DFT results

C (Fd3̄m), under uniaxial tension along [111], all other stress components relaxed; r2SCAN; bond length d of the most stretched C–C pair at a tensile strain of 0%: 1.541 angstrom; bond length d of the most stretched C–C pair at a tensile strain of 1%: 1.556 angstrom; bond length d of the most stretched C–C pair at a tensile strain of 2.5%: 1.579 angstrom; bond length d of the most stretched C–C pair at a tensile strain of 5%: 1.622 angstrom; bond length d of the most stretched C–C pair at a tensile strain of 7.5%: 1.671 angstrom; bond length d of the most stretched C–C pair at a tensile strain of 10%: 1.725 angstrom